{"formula": "AgMg19Ge20N40", "sg": "P1, #1", "xc": "DFT (r2SCAN)", "E_f [eV atom⁻¹]": -0.67}
{"formula": "SnV2O7", "sg": "Pa-3, #205", "xc": "r2SCAN+U", "E_f [eV atom⁻¹]": -2.20}
{"formula": "GeSi2N4", "sg": "Pm, #6", "xc": "DFT (r2SCAN)", "E_f [eV atom⁻¹]": -0.88}
{"formula": "MnOs2", "sg": "Cmcm, #63", "xc": "DFT (r2SCAN)", "E_f [eV atom⁻¹]": -0.01}